Simulation summary

With r2SCAN molecular dynamics, we obtain for the recoil ejection of O from the surface of α-cristobalite SiO2(101) with 4.9 single silanols per nm² (O knocked outward at 0° to the surface normal, starting 1.50 Å below the highest atom, 2 O-Si bonds to the substrate, 1.63 nm² supercell at 0 K) (remark: not checked against measurements) a threshold energy for recoil ejection of 11.9 eV and a minimum recoil energy for ejection over the removal energy at frozen geometry of 1.24.